DFT results

Calculations on rhombohedral NiS with r2SCAN yield an electronic DOS in a window of about ±0.2 eV centered on the Fermi energy of 0.461 states/eV per atom and a ΔE relative to P-3m1 of -101.8 meV atom⁻¹.
With WC, we obtain for a sheet of MoReS4 (+2% biaxial strain in its plane) an electronic DOS in a window of about ±0.2 eV centered on the Fermi energy of 0.580 states/eV per atom.
With PBEsol, we obtain for Cu [Fm-3m] an electronic DOS in a window of about ±0.2 eV centered on the Fermi energy of 0.296 states/eV per atom, an average electron speed at the Fermi level of 10.98 10⁵ m/s, a polycrystalline shear modulus in the Voigt-Reuss-Hill approximation of 58.97 GPa, a polycrystalline Young's modulus (Hill) of 158.2 GPa, an elastic stiffness c11 of 206.2 GPa and an elastic stiffness c12 of 146.2 GPa. Experimentally, Cu (Fm-3m) has a shear modulus of 46 GPa (99.90% pure), a Young's modulus of 120 GPa (fcc), a C11 of 168 GPa (fcc, single crystal) and a C12 of 121.4 GPa (cubic, single crystal, 298 K).
Calculations on monoclinic WReS4 [No. 6] (+3% uniaxial strain along [100]) with PBE+D3(BJ) yield an electronic DOS in a window of about ±0.2 eV centered on the Fermi energy of 0.446 states/eV per atom, an E(ε) − E(0) of 6.655 meV atom⁻¹ and an applied uniaxial stress (σ > 0 for tension) of 3.979 GPa.
With PBEsol, we obtain for orthorhombic Sn2Al2Sr3 [No. 71] an electronic DOS in a window of about ±0.2 eV centered on the Fermi energy of 0.316 states/eV per atom.
With LDA, we obtain for orthorhombic ordered In0.75Ga0.25Se [No. 65] (+3% uniaxial strain along [001]) an electronic DOS in a window of about ±0.2 eV centered on the Fermi energy of 0.388 states/eV per atom.
Calculations on trigonal VMnAsP [No. 156] with rSCAN (remark: doubtful) yield an electronic DOS in a window of about ±0.2 eV centered on the Fermi energy of 0.480 states/eV per atom, an average electron speed at the Fermi level of 3.138 10⁵ m/s, a spin polarization near the Fermi level of -26.02 % and a max. atomic spin moment ms of 2.590 μB.
With AM05, we obtain for tetragonal Hf2HF [No. 115] (at 6 GPa) an electronic DOS in a window of about ±0.2 eV centered on the Fermi energy of 0.480 states/eV per atom and an average electron speed at the Fermi level of 3.364 10⁵ m/s.